OFR2 gives a V_Zn (q = 0) center in tetragonal LiZn2AlO4 [I-42m] (40-atom supercell, elemental reference states) (remark: doubtful: it includes the strain energy of another functional's geometry) a formation enthalpy of 6.10 eV.
PBEsol gives a V_Cd (q = 0) center in tetragonal ordered Mg0.5Cd0.5S [P-4m2] (32-atom supercell, elemental reference states) a formation enthalpy of 4.56 eV.
LDA gives an Au_As (q = 0) center in rhombohedral Cs3K2AuAs2 [R-3m] (32-atom supercell, elemental reference states) (remark: doubtful: it includes the strain energy of another functional's geometry) a formation enthalpy of 1.87 eV.
r2SCAN+rVV10 gives a Te_i (q = 0) center in 2H-NbTe2 (supercell of 24 atoms, under tellurium-rich conditions) (remark: doubtful: it includes the strain energy of another functional's geometry) a formation enthalpy of 2.13 eV.
r2SCAN-L predicts that a C_i (q = 0) center in tetragonal Nb2Pd9Sb [P4/mmm] (24-atom supercell, elemental reference states) (remark: doubtful: it includes the strain energy of another functional's geometry) has a formation enthalpy of 1.65 eV.
PBEsol gives a V_Ni (q = 0) center in rhombohedral Pd4Ni [R-3m] (supercell of 35 atoms, under palladium-rich conditions) a formation enthalpy of 1.39 eV.
PET-OMat-S (machine-learned potential) gives a V_Si (q = 0) center in monoclinic Ba2SiS4 [P21/m] (28-atom supercell, elemental reference states) a formation enthalpy of 4.36 eV.
HSE06 gives a N_i (q = 0) center in tetragonal Pd6AgBi [P4/mmm] (32-atom supercell, elemental reference states) (remark: doubtful: it includes the strain energy of another functional's geometry) a formation enthalpy of 2.57 eV.
PET-MAD-S 1.6 (machine-learned potential) predicts that a V_Ta (q = 0) center (6-fold site) in triclinic Ta2WCN2 [P1] (36-atom supercell, elemental reference states) has a formation enthalpy of 3.43 eV.
N12 gives a V_Zr (q = 0) center (site 5 of 5) in rhombohedral HfZr5NbN7 [R3m] (42-atom supercell, elemental reference states) (remark: doubtful: it includes the strain energy of another functional's geometry) a formation enthalpy of 3.51 eV.
optB88-vdW gives a neutral C interstitial in TaSi2 [P3212] (27-atom cell, Ta-rich) (remark: doubtful: it includes the strain energy of another functional's geometry) a formation enthalpy of 3.62 eV.
r2SCAN+SOC predicts that a neutral Nb vacancy (next to 8 Nb) in TiNb3 [Fm-3m] (32-atom cell, Ti-rich) (remark: doubtful) has a formation enthalpy of 1.55 eV.
rev-vdW-DF2 predicts that a neutral Pd-on-Au antisite in Pd2AuBi4 [R-3m] (28-atom cell, from the pure elements) (remark: doubtful: it includes the strain energy of another functional's geometry) has a formation enthalpy of -0.31 eV.
HSE06 gives a V_As (q = 0) center in tetragonal BaNbNiAs2 [I-4m2] (25-atom supercell, elemental reference states) (remark: doubtful: it includes the strain energy of another functional's geometry) a formation enthalpy of 3.50 eV.
TM predicts that a C_i (q = 0) center in monoclinic Mg3IrZn8 [Cm] (36-atom supercell, elemental reference states) (remark: doubtful: it includes the strain energy of another functional's geometry) has a formation enthalpy of 2.98 eV.
SCAN+rVV10 gives a V_Ca (q = 0) center (site 2 of 2) in trigonal ordered CaAuP0.5Sb0.5 [P3m1] (24-atom supercell, elemental reference states) (remark: doubtful: it includes the strain energy of another functional's geometry) a formation enthalpy of 3.74 eV.
HSE06 predicts that a Rh_Au (q = 0) center in tetragonal YRhAu2 [P4/mmm] (32-atom supercell, elemental reference states) (remark: doubtful: it includes the strain energy of another functional's geometry) has a formation enthalpy of -0.49 eV.
OFR2 gives an O_i (q = 0) center in monoclinic HfMoPt4Si6 [Pm] (24-atom supercell, elemental reference states) (remark: doubtful: it includes the strain energy of another functional's geometry) a formation enthalpy of -1.66 eV.
MACE-MPA-0 (machine-learned potential) gives a V_Hf (q = 0) center in orthorhombic CaHfO3 [Imma] (30-atom supercell, elemental reference states) a formation enthalpy of 16.87 eV.
rev-vdW-DF2 predicts that a C_i (q = 0) center in trigonal Zr3Co2Cu3 [P31m] (24-atom supercell, elemental reference states) (remark: doubtful: it includes the strain energy of another functional's geometry) has a formation enthalpy of 0.48 eV.
r2SCAN+D4 gives a V_Be (q = 0) center in tetragonal BeH2 [I-42d] (supercell of 48 atoms, under beryllium-rich conditions) (remark: doubtful: it includes the strain energy of another functional's geometry) a formation enthalpy of 2.51 eV.
LDA gives a V_Ag (q = 0) center (site 1 of 2) in rhombohedral Ag4GeSb3Te8 [R-3m] (32-atom supercell, elemental reference states) a formation enthalpy of 0.10 eV.
MACE-MPA-0 (machine-learned potential) gives a Ga_As (q = 0) center (site 3 of 3) in rhombohedral Ga6AlAs7 [R3] (42-atom supercell, elemental reference states) a formation enthalpy of 1.46 eV.
PET-OMat-S (machine-learned potential) gives a V_W (q = 0) center in tetragonal WCo3Ni4 [I4/mmm] (32-atom supercell, elemental reference states) a formation enthalpy of 1.63 eV.
r2SCAN+SOC predicts that a V_C (q = 0) center in trigonal Hf4Ti2CN5 [P3m1] (48-atom supercell, elemental reference states) (remark: doubtful: it includes the strain energy of another functional's geometry) has a formation enthalpy of 2.32 eV.
HSE06 gives a Ta_Nb (q = 0) center in monoclinic TaNb4Ge3 [C2/c] (32-atom supercell, elemental reference states) (remark: doubtful: it includes the strain energy of another functional's geometry) a formation enthalpy of 0.23 eV.
WC predicts that a neutral Te vacancy (site 5 of 5) in Sn2Ge4SeTe5 [P1] (24-atom cell, from the pure elements) (remark: doubtful: it includes the strain energy of another functional's geometry) has a formation enthalpy of 1.56 eV.
r2SCAN gives a Sb_Ca (q = 0) center in tetragonal Ca4InSb [P4/mmm] (24-atom supercell, elemental reference states) a formation enthalpy of 0.45 eV.
SevenNet-0 (machine-learned potential) gives a V_Nb (q = 0) center in tetragonal Ti2NbPd [P4/mmm] (32-atom supercell, elemental reference states) a formation enthalpy of 2.12 eV.
PBEsol predicts that a V_N (q = 0) center (site 3 of 3) in orthorhombic B3N2P [C222] (24-atom supercell, elemental reference states) has a formation enthalpy of 4.30 eV.
MACE-MPA-0 (machine-learned potential) predicts that a neutral In vacancy in HfPd6In [P4/mmm] (32-atom cell, from the pure elements) has a formation enthalpy of 2.81 eV.
PET-MAD-S 1.6 (machine-learned potential) predicts that a Li_i (q = 0) center in monoclinic GaAlBP3 [Cm] (36-atom supercell, elemental reference states) has a formation enthalpy of -0.02 eV.